First-principles data

At the Stillinger-Weber (force field) level, CdZnS2 [R3m] shows a volume per atom of 22.1 A^3/atom. At the MACE-MPA-0 (machine-learned potential) level, NiCo₂Ge₂ [#160] shows a volume per atom of 12.0 A^3/atom. At the PBEsol level, Pt₂Ir₃La [#191] shows a volume per atom of 17.7 A^3/atom. According to r2SCAN, Fr2RbK3H6 [Cm] has a volume per atom of 27.1 A^3/atom. According to rVV10, ZrTiSSe₃ [#156] has a volume per atom of 23.6 A^3/atom. At the PET-OMAD-S (machine-learned potential) level, GaCaBa [#107] shows a volume per atom of 34.1 A^3/atom. At the optPBE-vdW level, AlCrS₃ [#36] shows a volume per atom of 19.9 A^3/atom. According to HSE06, In4BSb5 [R3m] has a volume per atom of 31.7 A^3/atom. At the r2SCAN level, GaAlSe₃ [#9] shows a volume per atom of 28.0 A^3/atom. At the r2SCAN level, LaO (lanthanum monoxide) [#225] shows a volume per atom of 17.0 A^3/atom. According to r2SCAN+SOC, Li₂RbCs₃P₂ [#6] has a volume per atom of 34.6 A^3/atom. According to SevenNet-l3i5+D3(BJ) (machine-learned potential), Li₂TeSeO₆F₂ [#8] has a volume per atom of 14.1 A^3/atom. According to r2SCAN, Eu2Mg4AgAu [Amm2] has a volume per atom of 25.1 A^3/atom. At the r2SCAN level, W₂TiSb [#131] shows a volume per atom of 16.7 A^3/atom. At the PBEsol level, AlB3Sb3As [Pm] shows a volume per atom of 19.1 A^3/atom. At the HSE06 level, Ga₄Sc₃Si₂ [#189] shows a volume per atom of 17.4 A^3/atom. According to PBEsol, Ag₄Ti₃Sc [#107] has a volume per atom of 17.1 A^3/atom. At the r2SCAN level, BaPb3F8 [Pm-3m] shows a volume per atom of 17.9 A^3/atom. According to LDA, AlBN2 [R3m] (at 1.5 GPa) has a volume per atom of 8.0 A^3/atom. At the PET-MAD-S 1.6+D3(BJ) (machine-learned potential) level, CaSrBa₂Te₄ [#10] shows a volume per atom of 38.4 A^3/atom. According to HSE06, Nb6AlSn [Pm-3] has a volume per atom of 17.8 A^3/atom. According to PBEsol, Al₄Ir₅Mo [#123] has a volume per atom of 13.6 A^3/atom. According to AM05, Sc₃InO₆ [#148] has a volume per atom of 12.7 A^3/atom. At the HISS level, GaAl₂In₃N₆ [#12] shows a volume per atom of 10.3 A^3/atom. According to r2SCAN, Mg5Zn [R32] has a volume per atom of 20.8 A^3/atom. At the r2SCAN level, GaInSc₂O₆ [#164] (-3% uniaxial strain along [0001]) shows a volume per atom of 12.1 A^3/atom. At the LDA level, chalcopyrite cadmium tin arsenide (-0.8% biaxial strain in the (110) plane) shows a volume per atom of 26.9 A^3/atom. At the r2SCAN level, Cu2NiSnO4 [P2/m] shows a volume per atom of 12.1 A^3/atom. According to r2SCAN, BiInY₆O₂ [#225] (-0.5% uniaxial strain along [110]) has a volume per atom of 21.9 A^3/atom. According to r2SCAN+rVV10, antiperovskite tetracobalt nitride has a volume per atom of 10.1 A^3/atom. At the PBEsol level, Sc6Pd3Li2Ag [Immm] shows a volume per atom of 18.1 A^3/atom. According to r2SCAN, CuAg₂Pd₅ [#139] has a volume per atom of 15.1 A^3/atom.